r2SCAN+rVV10 run on cubic Ta₃Al₂N (space group P4₁32) finished: crystal density = 11.88 g/cm^3, energy relative to competing phases = -6 meV per atom, cohesive energy = 6.96 eV per atom, density of states at the Fermi energy = 0.26 per eV per atom